Computed values

4H-SiC (P63mc), interstitial B, 4H polytype, charge +2, spin 1/2, about C3v symmetry, nucleus: C with 4 Si at 1.87 to 1.89 Å, 2.92 Å from the atom with the most spin, mean of 3 alike by r2SCAN on HSE06 geometries -> local spin population from Voronoi analysis 0.014 electrons